First-principles data

| Formula | System | Theory | Remark | Transition level above valence band of InAs (+2/0) [eV] |
|---|---|---|---|---|
| vacant oxygen site near the boundary between the Al2O3 overlayer and indium-terminated InAs(001) | in the InAs slab, 0.2 Å away from its lower cation-terminated (001) boundary with Al2O3 (interface no. 2), bonded neighbours 1 Al and 2 In | r2SCAN meta-GGA | one site in one model; one charge is only metastable; includes a wider rearrangement of the stack; not converged with the cell's size; an unsure charge correction; the same calculation in HSE06 missed its lab check | 0.78 |